CuSn5O6, freestanding sheet by PBE => density of states within about 0.2 eV of the Fermi level 0.079 states/eV per atom
NiRu (space group P4/mmm), keeping the NiFe lattice by PBE => density of states within about 0.2 eV of the Fermi level 1.238 states/eV per atom, largest spin moment on one atom 0.000 μB
TiNbCN (space group R3m) by LDA (VWN) => density of states within about 0.2 eV of the Fermi level 0.355 states/eV per atom
Pt4GeSi3 (space group Pm), +0.5% uniaxial strain along [010] by PBE => density of states within about 0.2 eV of the Fermi level 0.244 states/eV per atom, energy relative to the unstrained cell 0.188 meV/atom, uniaxial stress, positive in tension 0.638 GPa